DFT results

crystal, symmetry, system, functional, remark, magnetic moment [μB per atom]
PbMn2Cl6, P-31m, -, DFT (LDA), -, 1.1
AgSnMnTe3, P21/m, "(100) surface, 15.1 Å film", HISS, -, 0.7
Ga₂Co₂Ir₂FeHf, P-4m2, -, DFT-PBEsol, -, 0.5
NiCu3Al, Cm, -, PBEsol+SOC, -, 0.0
DySBr, Pmmn, "sheet, 2 layers", HSE06+D3(BJ), -, 1.7
nickel molybdate (110), Cmcm, 14.1 Å film, DFT-PBEsol, -, 0.3
FeMnTi₂ (110), Fm-3m, 8.3 Å film, DFT-PBEsol, -, 0.4
PdPtCo₃ (11-20), R3m, 9.2 Å film, DFT (r2SCAN), -, 1.3
ZrTiSeO₅, Pm, -, r2SCAN+D3(BJ), -, 0.0
PtNi3, R-3m, "(10-10) surface, 6.0 Å film", DFT-PBEsol, -, 0.6
ZnNi₄ (101), I4/m, 8.9 Å film, DFT-PBEsol, -, 0.3
MnCuYTe₃, Cmcm, "2D sheet, 1 layer", hybrid DFT (HSE06), -, 0.8
Al₃Co₂Fe (101), P4/mmm, 5.4 Å film, DFT (r2SCAN), -, 0.8
Cu₃Ag₂Co₂ (100), C2/m, 8.5 Å film, DFT-PBEsol, -, 0.5
SnFe₅, C2/m, -, HSE12s, -, 2.4
In₂Au₅Co, Pm, -, DFT (r2SCAN), -, 0.2
ZnIr₄Fe, -, "(110) slab, about 8 Å thick, with Co for the outermost Fe", DFT (LDA), -, 0.3
Cr8Co, I4/mmm, "(100) surface, 8.4 Å film", DFT (r2SCAN), doubtful, 1.1
ScGdGe (100), I4/mmm, 8.4 Å film, DFT (r2SCAN), -, 2.7
CoCu2Al, -, "(11-20) film, about 8 Å thick, with In for the outermost Al", DFT-PBEsol, -, 0.3
Ni₂Fe (10-10), P-62m, 11.7 Å film, HSE12, "doubtful: the cells may be in different spin or electronic states, so their differences needn't come from the stated change", 1.6
ErCoSi2, Cmcm, -, PBEsol+SOC, -, 0.6
Fe2Co3, R-3m, "(0001) surface, 12.1 Å film", WC, -, 2.1
RhCa₂F₈ (001), C2/m, 12.7 Å film, HSE12s, -, 0.1
InCo₄O₈ (001), F-43m, 8.1 Å film, DFT (r2SCAN), -, 0.1
MnNaRb₂F₆, -, "(100) slab, about 12 Å thick, with Br for the outermost F", hybrid DFT (HSE06), "doubtful: the k-mesh, or the interpolation on it, may be too coarse", 0.4
Rh₂CeGe₂ (100), I4/mmm, 8.2 Å film, HISS, -, 0.2
hexagonal terbium(III) oxide (10-11), -, 8.3 Å film, DFT-PBEsol, -, 2.5
Ni₅Pd₄Co₂, C2/m, -, optPBE-vdW, -, 0.7
NiCoFe₃ (11-20), R3m, 3.7 Å film, DFT-PBEsol, not the ground state, 2.1
protactinium tetrachloride (001), I4₁/amd, 7.5 Å film, HISS, -, 0.2
AuNiPd₂ (11-20), R-3m, 4.1 Å film, hybrid DFT (HSE06), "doubtful: the cells may be in different spin or electronic states, so their differences needn't come from the stated change", 0.4